- Al(111) bearing 0.9 terrace I per nm², etch step *AlI + *I → AlI2(g) (the Al is an adatom, and takes I from the terrace), 1.10 nm² surface cell: r²SCAN+rVV10 (remark: the saddle may be that of another motion) Al-I separation at the saddle point (bond formed in the reaction) 4.18 Å, aluminum-iodine distance in the transition-state geometry, for the bond that breaks 3.28 Å, minimum possible magnitude of the TS imaginary frequency 18 cm^-1